DFT results

Cd₂Rb₂TeSe₂ in C2/m; r2SCAN+rVV10; Vzz(Rb): 4.93 ×10²¹ V/m²; η of the EFG at Rb: 0.33; Rb quadrupolar coupling magnitude: 15.9 MHz; Rb NQR frequency ν_NQR (highest line): 8.10 MHz; Vzz(Cd): 3.34 ×10²¹ V/m²; η of the EFG at Cd: 0.09
UPdNaS₃ in Cmcm; DFT-r2SCAN; Vzz(Na): 0.34 ×10²¹ V/m²; η of the EFG at Na: 0.51; Na quadrupolar coupling magnitude: 0.859 MHz; Na NQR frequency ν_NQR (highest line): 0.448 MHz
MoCaKCl₆ in P3̄1c; r2SCAN+U+rVV10; Vzz(K): -0.41 ×10²¹ V/m²; η of the EFG at K: 0.00; K quadrupolar coupling magnitude: 0.600 MHz; K NQR frequency ν_NQR (highest line): 0.300 MHz; Vzz(Ca): 0.99 ×10²¹ V/m²; η of the EFG at Ca: 0.00
Ga₄IrY in Pmma; DFT-r2SCAN; Vzz(Y): 5.91 ×10²¹ V/m²; η of the EFG at Y: 0.75
CrCuCs₂Se₄ in Fddd; r2SCAN+rVV10; Vzz(Se): -9.55 ×10²¹ V/m²; η of the EFG at Se: 0.29
SnCoLa₄Sb in Cmcm; DFT-r2SCAN; Vzz(Co): -13.3 ×10²¹ V/m²; η of the EFG at Co: 0.00; Co quadrupolar coupling magnitude: 135 MHz; Co NQR frequency ν_NQR (highest line): 28.8 MHz; Vzz(Sn): -3.70 ×10²¹ V/m²; η of the EFG at Sn: 0.13
Ni₉VSi₂ in P4/mmm; DFT-r2SCAN; Vzz(V): 2.13 ×10²¹ V/m²; η of the EFG at V: 0.00; V quadrupolar coupling magnitude: 2.68 MHz; V NQR frequency ν_NQR (highest line): 0.575 MHz; Vzz(Si): 0.11 ×10²¹ V/m²; η of the EFG at Si: 0.00
PbHgNpBr6 in P-31c; r2SCAN+rVV10; Vzz(Pb): 1.54 ×10²¹ V/m²; η of the EFG at Pb: 0.00; Vzz(Hg): 0.00 ×10²¹ V/m²; Vzz(Br): -11.4 ×10²¹ V/m²; η of the EFG at Br: 0.46; Br quadrupolar coupling magnitude: 85.3 MHz
C₂₄H₁₈BrCo₂KO₈ in P1̄; r2SCAN+rVV10; Vzz(K): -2.05 ×10²¹ V/m²; η of the EFG at K: 0.86; K quadrupolar coupling magnitude: 2.98 MHz; K NQR frequency ν_NQR (highest line): 1.67 MHz; Vzz(Co): 15.2 ×10²¹ V/m²; η of the EFG at Co: 0.12
In₂Ca in P6₃/mmc; DFT-r2SCAN; Vzz(Ca): 0.01 ×10²¹ V/m²; Vzz(In): 4.60 ×10²¹ V/m²; η of the EFG at In: 0.00; In quadrupolar coupling magnitude: 85.9 MHz; In NQR frequency ν_NQR (highest line): 14.3 MHz
silver selenide (Ag₂Se) in Cmcm; DFT-r2SCAN; Vzz(Se): 8.59 ×10²¹ V/m²; η of the EFG at Se: 0.25
LaYSb in I4/mmm; r2SCAN+rVV10; Vzz(La): -3.51 ×10²¹ V/m²; η of the EFG at La: 0.00; La quadrupolar coupling magnitude: 17.5 MHz; La NQR frequency ν_NQR (highest line): 3.75 MHz; Vzz(Y): 1.60 ×10²¹ V/m²; η of the EFG at Y: 0.76
Ba2RhBiN in P4/mmm; r2SCAN+rVV10; Vzz(Bi): 90.8 ×10²¹ V/m²; η of the EFG at Bi: 0.00; Bi quadrupolar coupling magnitude: 926 MHz; Bi NQR frequency ν_NQR (highest line): 154 MHz; Vzz(N): -6.48 ×10²¹ V/m²; η of the EFG at N: 0.00
Zn₂EuP₂ in P3̄m1; DFT-r2SCAN; Vzz(Eu): -0.95 ×10²¹ V/m²; η of the EFG at Eu: 0.00; Eu quadrupolar coupling magnitude: 20.7 MHz; Eu NQR frequency ν_NQR (highest line): 6.21 MHz; Vzz(Zn): 1.02 ×10²¹ V/m²; η of the EFG at Zn: 0.00
CoNbP in Pnma; DFT-r2SCAN; Vzz(Nb): 3.51 ×10²¹ V/m²; η of the EFG at Nb: 0.99; Nb quadrupolar coupling magnitude: 27.2 MHz; Nb NQR frequency ν_NQR (highest line): 4.15 MHz; Vzz(Co): 1.54 ×10²¹ V/m²; η of the EFG at Co: 0.90
C₈H₂₀N₂O₂Sn in Aea2; r2SCAN+rVV10; Vzz(O): 15.8 ×10²¹ V/m²; η of the EFG at O: 0.47; O quadrupolar coupling magnitude: 9.81 MHz; O NQR frequency ν_NQR (highest line): 2.83 MHz
Zr₂ScN₃ in P3̄m1; DFT-r2SCAN; Vzz(Sc): 0.34 ×10²¹ V/m²; η of the EFG at Sc: 0.00; Sc quadrupolar coupling magnitude: 1.79 MHz; Sc NQR frequency ν_NQR (highest line): 0.383 MHz; Vzz(Zr): -0.42 ×10²¹ V/m²; η of the EFG at Zr: 0.00
Mn₂Sr₃O₇ in I4/mmm; r2SCAN+U; Vzz(Mn): -2.27 ×10²¹ V/m²; η of the EFG at Mn: 0.01; Mn quadrupolar coupling magnitude: 18.1 MHz; Mn NQR frequency ν_NQR (highest line): 5.43 MHz
In₅TlCl₆ in C2/m; r2SCAN+rVV10; Vzz(Tl): 13.9 ×10²¹ V/m²; η of the EFG at Tl: 0.48
Pt₁₂NiFe₃ in P4/mmm; DFT-r2SCAN; Vzz(Ni): -9.78 ×10²¹ V/m²; η of the EFG at Ni: 0.00; Ni quadrupolar coupling magnitude: 38.3 MHz; Ni NQR frequency ν_NQR (highest line): 19.1 MHz
Zn₃Mg₄Sb₂O₁₂ in C2/c; DFT-r2SCAN; Vzz(Sb): -6.90 ×10²¹ V/m²; η of the EFG at Sb: 0.32; Sb quadrupolar coupling magnitude: 90.6 MHz; Sb NQR frequency ν_NQR (highest line): 26.7 MHz
Cd₂PbCs₂Te₄ in C2/m; r2SCAN+rVV10; Vzz(Cs): -2.58 ×10²¹ V/m²; η of the EFG at Cs: 0.02; Cs quadrupolar coupling magnitude: 0.214 MHz; Cs NQR frequency ν_NQR (highest line): 0.046 MHz; Vzz(Pb): 24.9 ×10²¹ V/m²; η of the EFG at Pb: 0.02
MnAg₂Na₂Cl₆ in C2/m; r2SCAN+U+rVV10; Vzz(Mn): -1.99 ×10²¹ V/m²; η of the EFG at Mn: 0.01; Mn quadrupolar coupling magnitude: 15.9 MHz; Mn NQR frequency ν_NQR (highest line): 4.77 MHz
CeAsO₄Br in C2/m; DFT-r2SCAN; Vzz(As): 5.11 ×10²¹ V/m²; η of the EFG at As: 0.39; As quadrupolar coupling magnitude: 38.4 MHz; As NQR frequency ν_NQR (highest line): 19.7 MHz; Vzz(Br): -14.1 ×10²¹ V/m²; η of the EFG at Br: 0.24